With rev-vdW-DF2, we obtain for silicon monosulfide [Pnma, orthorhombic] a mass density of 2.76 g/cm³, an energy relative to competing phases of 213 meV/atom and a DOS at EF of 0.05 per eV per atom. As measured, SiS (phase not stated) has a density of 1.85 g/cm³. Calculations on CoCuScZr [F-43m, cubic] with PBE yield a mass density of 6.52 g/cm³, an energy relative to competing phases of 46 meV/atom, an energy of cohesion of 4.98 eV atom⁻¹ and a DOS at EF of 0.88 per eV per atom. Calculations on As2BaFeNi [I-4m2, tetragonal] with r2SCAN yield a mass density of 6.48 g/cm³, an energy relative to competing phases of -3 meV/atom, an energy of cohesion of 4.14 eV atom⁻¹ and a DOS at EF of 0.60 per eV per atom. With PBEsol, we obtain for TlCo2Se2 [I4/mmm] a mass density of 8.45 g/cm³ and a DOS at EF of 0.77 per eV per atom. Calculations on AuCuO2 [P6_3/mmc, hexagonal] with r2SCAN yield a mass density of 10.37 g/cm³, an energy of cohesion of 3.74 eV atom⁻¹ and a DOS at EF of 0.30 per eV per atom. Calculations on BaNb7O9 [P4/mmm] with PBE yield a mass density of 6.95 g/cm³, an energy relative to competing phases of -1 meV/atom, an energy of cohesion of 6.93 eV atom⁻¹ and a DOS at EF of 0.27 per eV per atom. With r2SCAN+rVV10, we obtain for Ag2CsSe2Tl [P4mm, tetragonal] a mass density of 7.01 g/cm³, an energy relative to competing phases of 15 meV/atom and an energy of cohesion of 3.05 eV atom⁻¹. With r2SCAN, we obtain for H4Li2Mn [Fd-3m, cubic] a mass density of 1.98 g/cm³, an energy relative to competing phases of 27 meV/atom and an energy of cohesion of 2.51 eV atom⁻¹.